{"compound": "Al5CuPtSr", "space_group": "Imm2", "method": "r²SCAN", "density of states at the Fermi energy including spin-orbit interaction [per eV per atom]": 0.26}
{"compound": "In2Sn2Sr", "space_group": "I4/mmm", "method": "r²SCAN", "density of states at the Fermi energy including spin-orbit interaction [per eV per atom]": 0.37}
{"compound": "Ba2Sn2Bi", "space_group": "Cmmm", "method": "r²SCAN+rVV10", "density of states at the Fermi energy including spin-orbit interaction [per eV per atom]": 0.34}
{"compound": "Au3MnPd6", "space_group": "Pbam", "method": "r²SCAN", "density of states at the Fermi energy including spin-orbit interaction [per eV per atom]": 0.54}
{"compound": "MgRbSnTe3", "space_group": "P21/m", "method": "r²SCAN+rVV10", "density of states at the Fermi energy including spin-orbit interaction [per eV per atom]": 0.36}
{"compound": "CoRu2Ir3", "space_group": "P21/m", "method": "r²SCAN", "density of states at the Fermi energy including spin-orbit interaction [per eV per atom]": 0.83, "E_coh with spin-orbit coupling [eV per atom]": 5.98}
{"compound": "Ru3Ta2Zr", "space_group": "P4/mmm", "method": "r²SCAN", "density of states at the Fermi energy including spin-orbit interaction [per eV per atom]": 0.65, "E_coh with spin-orbit coupling [eV per atom]": 6.97}
{"compound": "CHfInZr", "space_group": "P-6m2", "method": "r²SCAN", "density of states at the Fermi energy including spin-orbit interaction [per eV per atom]": 0.25}
{"compound": "NaNp3Rb4Se8", "space_group": "R-3m", "method": "r²SCAN+rVV10", "density of states at the Fermi energy including spin-orbit interaction [per eV per atom]": 0.32}
{"compound": "Au2InMg8", "space_group": "C2/m", "method": "r²SCAN", "density of states at the Fermi energy including spin-orbit interaction [per eV per atom]": 0.38}
{"compound": "N4RaSr", "space_group": "C2", "method": "r²SCAN", "density of states at the Fermi energy including spin-orbit interaction [per eV per atom]": 0.24}
{"compound": "HfMgPt2", "space_group": "Fm-3m", "method": "r²SCAN", "density of states at the Fermi energy including spin-orbit interaction [per eV per atom]": 0.45, "E_coh with spin-orbit coupling [eV per atom]": 5.54}